Calculated properties

MgZn7Se8 (F-43m), H on Se's site, an ordered alloy, on the 16e site with 3 Zn + 1 Mg neighbours at a mean 2.47 Å by r²SCAN -> Bader charge of the H atom (defect charge +1) -0.61 e, Bader charge of the H atom (defect charge -1) -0.60 e
α-quartz SiO₂ (P3₂21, No. 154), complex of a tin-for-silicon substitution and sodium at an interstitial site, charge 0, spin 1/2, about C1 symmetry, nucleus: Sn with 4 O at 1.99 to 2.05 Å, part of the defect and with the most spin by HSE06 (remark: the isotropic part lacks core polarization) -> principal ¹¹⁹Sn hyperfine value (smallest in size) -14081 MHz, principal ¹¹⁹Sn hyperfine value (middle in size) -14146 MHz, principal ¹¹⁹Sn hyperfine value (largest in size) -14801 MHz
clean rhodium (111) surface, ordered monolayer of the phosphonic acid C8H19O3P (R-PO(OH)2 → RPO3* + H2, R = octyl) by optB88-vdW on rev-vdW-DF2 geometries (remark: not checked against measurements; a small difference, which magnifies errors) -> reaction energy per added molecule (on going from 3.22 to 4.02 per nm², negative if favourable) -2.0 eV, reaction energy per added molecule (on going from 4.02 to 4.60 per nm², negative if favourable) -1.6 eV
bare Cu(100) surface, N atom (in H3N2; bonded to 2 H and N, and to Cu of the surface) of the adsorbed product of the step N2H4 → NHNH2* + H* (N2H4 dissociates at a bond to H), θ = 0.99 nm⁻² by r2SCAN on r2SCAN+rVV10 geometries (remark: the product may have lower forms) -> Bader charge of N (ground state) -0.81 e, Bader charge of N (with the core hole, counting its charge) -0.99 e, adsorbate's gain of Bader electrons with the core hole (which overstates the charge transfer) 0.54
p-OSG (SiCOH) with 2 CH3 per 3 Si (cell composition Si₂₇C₁₈O₄₅H₅₄), reaction Si-CH3 + CH3OH → Si-OCH3 + CH4 of one molecule with one Si-CH3 bond, a single typical 1.84 Å bond between the attacked Si (bound to 3 O, 1 C) and the leaving C (bound to 3 H, 1 Si, angles to the bond 109°, 111°, 112°) by r2SCAN+rVV10 (remark: the glass is a bond-switching model) -> zero-point correction to the energy of the molecule beside the bond before it reacts (relative to the free gas and the empty glass) 0.04 eV, zero-point correction to the transition-state energy (relative to the free gas and the empty glass) -0.07 eV, zero-point correction to the reaction energy (from the free gas and the empty glass, with the by-product removed to the gas) -0.02 eV
β-Si₃N₄, complex of an aluminum-for-silicon substitution and a boron-for-silicon substitution, charge -1, spin 1/2, about Cs symmetry, nucleus: N with 1 B at 1.59 Å and 2 Si at 1.73 Å, 2.58 Å from the atom with the most spin, mean of 2 alike by PBEsol on HSE06 geometries -> isotropic ¹⁴N hyperfine coupling a 3.66 MHz, axial ¹⁴N hyperfine coupling b (A∥ = a + 2b) 2.23 MHz, quadrupole coupling eQVzz/h of ¹⁴N -2.30 MHz, net spin on the atom (in its Voronoi cell) 0.041 electrons
ordered Hf₀.₅Zr₀.₅O₂ (Pc, No. 7), complex of a tantalum-for-hafnium substitution and an yttrium-for-zirconium substitution, polar orthorhombic phase, Hf and Zr in alternate (001) planes, charge -1, spin 1/2, about C1 symmetry, nucleus: Zr with 7 O at 2.05 to 2.25 Å, 3.46 Å from the atom with the most spin by HSE06 (remark: hardly checked against measurements for such a metal; the isotropic part is numerically unsure by about 3 MHz; the isotropic part lacks core polarization) -> principal ⁹¹Zr hyperfine value (smallest in size) -8.40 MHz, principal ⁹¹Zr hyperfine value (middle in size) -8.97 MHz, principal ⁹¹Zr hyperfine value (largest in size) -9.89 MHz
elementary step RhF₃* → RhF₂* + F* on RhAl(110) (Al/Rh termination, Cl precoverage 3.0 nm⁻²), lateral cell area: 1.01 nm² by r2SCAN+rVV10//rev-vdW-DF2 (remark: the same calculation in rev-vdW-DF2 missed its lab check on clean surfaces' barriers; the saddle has no imaginary mode on a rigid slab; the saddle is mainly another motion than the bond's breaking; further bonds break past the saddle) -> activation barrier from the adsorbed reactant 0.38 eV, reverse activation barrier from the separately adsorbed products 0.74 eV
Rh-for-Si substitution at one site in the top plane of the Si-terminated hexagonal MoSi₂(101̄1) surface by r2SCAN+rVV10 on rescaled rev-vdW-DF2 geometries (remark: the same calculation in rev-vdW-DF2 missed its lab check on pure metals) -> substitution energy (Rh taken from solid Rh, Si returned to solid Si) 0.85 eV, segregation energy (from the like site 4.5 Å deep, negative if this site is favored) -0.72 eV
Zr(CH2)(CH3)Cp2 adsorbed on Al-terminated D023-ZrAl3(110) by RPBE//rev-vdW-DF2 (remark: the same calculation in rev-vdW-DF2 missed its lab check) -> formation energy (against Zr(s), CH4(g) and H2(g)) 12.53 eV
amorphous InGaO_x (In/Ga = 3/1), Ga atom (bonded to 5 O; 3.57 Å from the defect) at interstitial H (charge +1; as a hydroxyl; nearest metals In at 2.5 Å, In at 2.7 Å, In at 2.9 Å, In at 3.2 Å and In at 3.3 Å) by LAK on r2SCAN geometries (remark: such values missed their lab check; a learned potential made the glass; the sign means little, as η is near 1) -> quadrupole coupling C_Q of ⁷¹Ga 20.6 MHz
amorphous InGaO_x (In/Ga = 1/2), In atom (with a share of the trapped electrons; neighbours O at 2.19, 2.20 and 2.46 Å; nearest metal In at 3.01 Å; 2.85 Å from the defect) at interstitial H (charge -1; as a hydroxyl; nearest metals Ga at 2.5 Å, Ga at 2.6 Å, In at 2.9 Å, In at 3.1 Å and Ga at 3.3 Å) by r²SCAN (remark: a learned potential made the glass; it may ionize in a larger cell; metals trap two of the electrons, and in HSE06 such forms are almost never as stable as charge +1) -> gain of s electrons in the atom's sphere (relative to the same atom without the defect) 0.35
MgZn3Se4 (P-43m), Cr on Mg's site, an ordered alloy by r2SCAN with HSE06 band edges (remark: this method missed its lab check) -> lowest stable charge -1 e
the reaction SiH3* → SiH2* + H* on Ru/Si-terminated CsCl-type RuSi(110) precovered with 14.4 Si per nm², 0.97 nm² cell by RPBE//rev-vdW-DF2 (remark: the surface itself rearranges; the barrier may be too high, as the path starts above the reactants' lowest state) -> activation barrier from the adsorbed reactant 1.16 eV, reverse activation barrier from the separately adsorbed products 1.04 eV
amorphous indium gallium zinc oxide with an atomic ratio of In:Ga:Zn = 2:3:1, O atom (bonded to 1 In and 2 Ga; 3.11 Å from the defect) at an O vacancy (charge +2; the missing O was bonded to 2 In, 1 Ga and 1 Zn; nearest metals In at 2.3 Å, In at 2.6 Å, Zn at 2.7 Å, Ga at 2.7 Å and In at 3.4 Å) by HSE06 on r2SCAN geometries (remark: such values missed their lab check; a learned potential made the glass) -> quadrupole coupling C_Q of ¹⁷O 5.04 MHz
pristine β-Ga₂O₃(010), surface Ga atom (bonded to 5 O; 1.8 Å below the adsorbate-free surface's top heavy atom) beside reacted SiH2Cl2 (split into SiH2 (on O) and 2 × Cl (on Ga)), θ = 0.73 nm⁻² by r2SCAN on r2SCAN+rVV10 geometries (remark: the surface is metastable, as it has a lower form; other products may be lower) -> Bader charge of Ga (ground state) 1.95 e, Bader charge of Ga (with the core hole, counting its charge) 2.33 e
amorphous InGaZnO₄ slab bearing 6.9 OH per square nanometer of surface, band of the O-H stretch of OH bonded to Ga (one mode per cell) at the reacting site before the step O-H* + O-SiMe2(NMe2)* → (O)2SiMe2* + HNMe2 (earlier: SiMe2(NMe2)2 binds at O-H and loses NMe2 as HNMe2), A_cell = 1.2 nm² by r2SCAN+rVV10 (remark: one small patch, and a learned potential made the glass) -> mean length of the stretching bonds 0.963 Å, Cartesian force constant between the bond's two atoms (along the bond) 49.5 eV/Å²
hydroxylated m-HfO₂(1̄11) with 2.3 terminal and 2.3 bridging OH groups per nm², reaction O-H* + Cu(dmap)2 → O-Cu(dmap)* + Hdmap (first ligand exchange; dmap = 1-dimethylamino-2-propoxo), lateral cell area of 1.31 nm² by HSE06-D3(BJ)//r2SCAN+rVV10 (remark: r2SCAN+rVV10 missed its lab check on barriers) -> activation barrier (from the adsorbed state) 0.21 eV, transition-state energy (relative to the separated reactants) -2.12 eV, reverse barrier (from the adsorbed products) 0.67 eV
bare W(110), band of the symmetric C-H stretch of CH3 bonded to C (one mode per cell) at the reacting site after the step EtSH → SEt* + H* (EtSH dissociates at a bond to H), 1.1 nm² cell by rev-vdW-DF2 (remark: the product may have lower forms) -> mean length of the stretching bonds 1.102 Å
amorphous SiO_x (x = 1.75) in a supercell of composition Si₄₀O₇₀, reaction Si-O + HBr → Si-Br + H-O of one molecule with one Si-O bond, single bond of length 1.65 Å chosen for a low saddle-point energy, nearest neighbours 3 O and 1 Si for the attacked Si and 2 Si for the leaving O, angle at the latter 135° by PBE0-D3(BJ) on r2SCAN+rVV10 geometries (remark: not checked against measurements; the glass is a bond-switching model) -> energy of the molecule beside the bond before it reacts (relative to the free gas and the empty glass) -0.19 eV
aqueous-phase reaction of H2O with SiH(SiH₃)₂-SiH₃ (Si cluster model) that breaks the Si-Si bond, no added explicit waters, c(etchant) = 1 mol dm⁻³, adduct-free direct pathway by PBE0-D3(BJ)/SMD//B3LYP-D4 (remark: this method missed its lab check; the change with temperature is unreliable) -> log10 of the Eyring rate per bond in s⁻¹ (80 °C, in pure water) -14.6, log10 of the Eyring rate per bond in s⁻¹ (160 °C, in pure water) -10.3
aqueous conversion of [Mn(C2H4NO2)(OH)(H2O)3] (distorted octahedral, sextet, ligand bound by 1 amine N and 1 carboxyl O) to [Mn(C2H4NO2)(OH)(H2O)2] (trigonal bipyramidal, sextet, ligand bound by 1 amine N and 1 carboxyl O), balanced by liquid water; ligand, in any protonation state: glycinate by PBE0-D3(BJ)/SMD//B3LYP-D4 with no outer waters (remark: not checked against measurements) -> standard Gibbs energy change at 25 °C -7.0 kJ/mol
cubic Y₂O₃, complex of a hafnium-for-yttrium substitution and hydrogen at an interstitial site, charge -1, spin 1/2, on the Y site with 6 O at a mean 2.28 Å, about C1 symmetry, nucleus: O with 4 Y at 2.21 to 2.30 Å, 2.25 Å from the atom with the most spin by PBEsol on HSE06 geometries -> isotropic ¹⁷O hyperfine coupling a -12.6 MHz, axial ¹⁷O hyperfine coupling b (A∥ = a + 2b) -2.75 MHz, net spin on the atom (in its Voronoi cell) 0.057 electrons
cubic ZnS (F4̄3m, No. 216), under (111)[112̄] shear, all other stress components relaxed by PBEsol (remark: not checked against measurements; another distortion may set in much earlier) -> engineering shear strain at the peak stress 50.9 %
cubic MgO (Fm3̄m, No. 225), gold-for-magnesium substitution, charge +2, spin 1/2, about D4h symmetry, nucleus: Mg with 6 O at 2.05 to 2.18 Å, 3.04 Å from the atom with the most spin, mean of 8 alike by PBEsol on HSE06 geometries -> quadrupole coupling eQVzz/h of ²⁵Mg 2.48 MHz, net spin on the atom (in its Voronoi cell) -0.002 electrons
a-As₂Se₃, one CO molecule by r2SCAN on r2SCAN+rVV10 geometries (remark: not checked against measurements; a learned potential made the glass; in some cells a lower path may be missing, or one of the path's saddles is unconfirmed, so the barrier may be too low) -> barrier to permeation (highest point of the easiest path through the glass, relative to the free gas, median over 5 cells) 1.10 eV, barrier to diffusion (highest point of the easiest path through the glass, relative to the lowest site, median over 5 cells) 0.95 eV
C54 TiSi2(001) / 7 atomic planes of N-terminated rock-salt TaN(111) / C54 TiSi2(001) junction, bottom to top, 3:7:3 surface-cell matching, strain up to 0.4%, close-packed rows rotated by 18° then 18° from one crystal to the next, a < b < c by r²SCAN (remark: this method missed its lab check; an idealized interface; a layer is distorted or partly rebuilt; counted to the lower form of the bare face; it has moments that may be an artifact) -> work of adhesion (between the lower TiSi2 and the TaN) 1.95 J/m², work of adhesion (between the TaN and the upper TiSi2) 1.98 J/m²
cubic ordered Mg₀.₇₅Cd₀.₂₅Te (P4̄3m, No. 215), molybdenum at an interstitial site, ordered alloy, under the most favorable growth conditions for the defect, Δμ_Mo = 0 eV relative to the elemental phase by r2SCAN+rVV10 with HSE06 band edges (remark: a lower state may be missing; not checked against measurements) -> formation energy with Fermi level at valence band top (charge +2) 1.24 eV, formation energy with Fermi level at valence band top (charge +1) 2.16 eV, formation energy with Fermi level at valence band top (charge 0) 4.31 eV, formation energy with Fermi level at valence band top (charge -1) 7.10 eV, formation energy with Fermi level at valence band top (charge -2) 10.16 eV, formation energy with Fermi level in mid gap 3.54 eV
the reaction CH3C* → CH2C* + H* on Ni/Si-terminated NiSi(010) (axes b < a < c) by harmonic transition-state theory on rev-vdW-DF2 (remark: this method missed its lab check on barriers) -> log10 of the forward rate constant in s⁻¹ (200 °C) 7.7, log10 of the forward rate constant in s⁻¹ (300 °C) 8.5, log10 of the forward rate constant in s⁻¹ (400 °C) 9.1, log10 of the backward rate constant in s⁻¹ (300 °C, per site at unit coverages) 6.6
titanium-doped Hf₀.₇₅Zr₀.₂₅O₂ in the polar Pca2_1 phase, Ti on 3.12% of cation sites, zero stress, one Hf₂₃Zr₈TiO₆₄ SQS supercell, coherent switching, oxygen moving across the cation planes, Pbcm pathway by PBEsol (remark: not checked against measurements) -> switching barrier 152.9 meV per formula unit, energy of the reversed state relative to the start, with the dopants left in place -0.4 meV per formula unit, spontaneous polarization (half the charge switched along c) 67.6 μC/cm²
borosilicate glass with four B to 15 Si (modelled as Si30B8O72), reaction Si-O + HCl → Si-Cl + H-O of one molecule with one Si-O bond, at one 1.62 Å bond picked as typical, with the attacked Si bonded to 4 O, and the leaving O to 2 Si at an angle of 151° to the bond by transition-state theory on r2SCAN+rVV10 (remark: not checked against measurements; the glass is a bond-switching model; rough, as the saddle's unstable mode wasn't resolved; no tunnelling or back reaction) -> log10 of the prefactor in s⁻¹ (including the zero-point term, 25 °C) 10.8, log10 of the rate constant in s⁻¹ (once the molecule is beside the bond, 400 °C) -3.9, log10 of the rate per bond in s⁻¹ (in equilibrium with the gas at 1 bar, 400 °C) -7.2, log10 of the prefactor in s⁻¹ (including the zero-point term, 400 °C) 10.9, log10 of the rate constant in s⁻¹ (once the molecule is beside the bond, 900 °C) 2.4, log10 of the rate per bond in s⁻¹ (in equilibrium with the gas at 1 bar, 900 °C) -2.0
hexagonal TaSi₂ (P6₂22, No. 180), scandium diffusing by the vacancy mechanism, substitutional on the Ta site, paired with a Ta vacancy, chemical potentials limited by the elemental phases or spontaneous vacancy formation, competing compounds neglected by optB86b-vdW on r2SCAN geometries (remark: the same calculation in r2SCAN missed its lab check; an upper bound; diffusion in real samples may be far faster) -> activation energy of diffusion with equilibrium vacancies (Ta-rich) 8.52 eV, activation energy of diffusion with equilibrium vacancies (Si-rich) 7.16 eV